Computed values

Within PBE, RuCoSnAl in P4mm ((001) in-plane biaxial strain of +2%, no out-of-plane cell relaxation) is found to have a computed band gap of 0.0 eV.
MgMnO2 in C2/m was studied in LDA, where its computed band gap equals 0.6 eV.
BaSrTi2O6 in P4/mmm (biaxial ε_∥ = -3%, (110) plane) was studied in HSE06, where its computed band gap equals 3.0 eV. In the lab, Ba0.5Sr0.5TiO3 (alloy, Pm-3m) shows an optical gap of 3.96 eV (film).
HfZr4O10 in R-3m was studied in HSE06, where its computed band gap equals 5.0 eV.